K4CoO4 (P42/nmc) | r2SCAN+U | mean K Bader volume 19.4 Å³ | mean Co Bader volume 8.5 Å³ | mean O Bader volume 18.2 Å³